First-principles data

## Ag2InGaO4 (P-3m1, no. 164)
DFT (r2SCAN) results
mean onsite force constant of the silver atoms: 130 N/m
mean onsite force constant of the indium atoms: 328 N/m
mean onsite force constant of the gallium atoms: 202 N/m
mean onsite force constant of the oxygen atoms: 201 N/m